Calculated properties

* ScAuAg [#123]: LDA (VWN) theoretical energy band gap 0.00 eV
* CsRb7Te4 [#6]: SCAN+rVV10 heat of formation -1.15 eV/atom